An N atom (in C8H25N4Sn; bonded to H, 2 C and Sn; donating an H bond to O) of reacted Sn(NMe2)4 (turned into C8H25N4Sn (with H from the slab, on Hf and O)) on surface-hydroxylated m-HfO2(001) (7.6 OH_br/nm²) (coverage = 0.95/nm2) was studied in HSE06 ΔSCF on r2SCAN+rVV10 geometries (remark: not checked against measurements; other products may be lower), where its ΔE_B(N 1s) vs. gas-phase Sn[N(CH3)2]4 (N bonded to 2 C and Sn) equals 1.58 eV.
Within r2SCAN ΔSCF on r2SCAN+rVV10 geometries, an N atom (bonded to 2 C and Zr, and to Mo of the surface; one of 3 alike) of intact adsorbed ZrCp(NMe2)3 on pristine molybdenum (110) substrate (coverage = 0.89/nm2) (remark: not checked against measurements) is found to have a core-level N 1s binding-energy shift (relative to N bonded to 2 C and Zr in gaseous ZrCp(NMe2)3, a mean over 3 such atoms, after adding the adsorbate-free surface's work function) of 0.66 eV, an initial-state part of the N 1s shift (relative to N bonded to 2 C and Zr in gaseous ZrCp(NMe2)3, a mean over 3 such atoms, after adding the adsorbate-free surface's work function) of 2.77 eV and a final-state (screening) part of the N 1s shift (relative to N bonded to 2 C and Zr in gaseous ZrCp(NMe2)3, a mean over 3 such atoms, after adding the adsorbate-free surface's work function) of -2.11 eV.